formula; space group; case; functional; remark; heat of formation [eV per atom]
monoclinic BiSb3Te6; Cm; isolated sheet, 1L nanosheet; DFT-LDA; doubtful: it includes the strain energy of another functional's geometry; -0.08